AsCa2O6Sc in Fm-3m | QSGW | calculated band-gap energy: 7.68 eV
Ga2Ru in Fddd | HSE06 | calculated band-gap energy: 0.58 eV; vs observed: band gap 0.42 eV